A surface Co atom (bonded to 9 Co, and to Co of the adsorbate; level with the adsorbate-free surface's top heavy atom; one of 3 alike) beside the adsorbed product of the step Co(C5H5)(CO)* → Co(C5H5)* + CO* (earlier: CoCp(CO)2 dissociates at its bond to CO) on adsorbate-free Co(0001) (adsorbate coverage of 1.19 per nm²) was studied in RPBE ΔSCF on r2SCAN+rVV10 geometries (remark: its lab check passed, but had no case like this; its calibration, in a metal, may not carry over; the product may have lower forms; about the mean of a spin-split line), where its Co 2p3/2 binding energy (referenced to the Fermi level, calibrated to one measured line) equals 778.30 eV.